Simulation summary

hydrogen-terminated silicon (111) with one Si-H bond per top-layer atom, etch step (*Si)GeHF2 + HF(g) → *SiH + GeHF3(g) (HF breaking the last Ge-Si back bond), 1.15 nm² surface cell / r2SCAN+rVV10 / Ge-F distance at the transition state (a bond that the reaction forms): 1.99 Å / Si-H distance at the transition state (a bond that the reaction forms): 1.74 Å / fluorine–hydrogen separation in the transition state for the bond that breaks: 1.33 Å / germanium–silicon separation in the transition state for the bond that breaks: 2.70 Å / TS imaginary frequency (lower bound): 968 cm^-1
Si₀.₅Ge₀.₅(100)-(2×1) with one F per dimer atom, etch step F(g) → F (on its neighbour Ge), with none of the surface's bonds parted (the first reaction of F• near the Ge-Ge back bond of (*Ge)GeF3; once the site has reacted with 2 F2), 1.22 nm² surface cell / r2SCAN+rVV10 (remark: its electronic state is in doubt; one random arrangement of the alloy; the etchant has already bound at the start; the saddle may be that of another motion) / r(Ge-F) at the TS, bond formed: 1.94 Å / lower bound on the magnitude of the transition-state imaginary frequency: 114 cm^-1
Ge(100)(2×1) with two Cl atoms per dimer (one on each Ge), etch step (*Ge)2(*GeCl)GeCl + HF(g) → (*Ge)2(*GeCl)GeF + HCl(g) (HF replacing Cl), 1.28 nm² surface cell / r2SCAN+rVV10 / Ge-F distance at the transition state (a bond that the reaction forms): 2.05 Å / Cl-H distance at the transition state (a bond that the reaction forms): 1.68 Å / fluorine–hydrogen separation in the transition state for the bond that breaks: 1.05 Å / germanium–chlorine separation in the transition state for the bond that breaks: 2.71 Å